We ran r2SCAN on Cs3Rb2AuSb2 (R-3m, #166) and found that its low-frequency dielectric constant is 12.3.

We ran r2SCAN on lead niobate (PbNb2O6) (C2/m, #12) and found that its low-frequency dielectric constant is 29.3. As measured, PbNb2O6 (orthorhombic, Amm2) has a static permittivity of 227 (ceramic, 298 K, 81.0% dense).

We ran PBEsol on Ag2LiInBr2Cl4 (P1, #1) and found that its low-frequency dielectric constant is 9.1.

We ran r2SCAN on Ba3Sc2Cu2O5Te2 (I4/mmm, #139) and found that its low-frequency dielectric constant is 21.8.

We ran PBEsol on ordered CdBe2S2.5Se0.5 (R3m, #160) and found that its low-frequency dielectric constant is 8.8.

We ran r2SCAN on Ba2SrS3 (Immm, #71) and found that its low-frequency dielectric constant is 12.7.

We ran PBEsol on Cs2HgClBr3 (Immm, #71) and found that its low-frequency dielectric constant is 11.9.

We ran PBEsol on Ba3SiS5 (I4/mcm, #140) and found that its low-frequency dielectric constant is 16.3.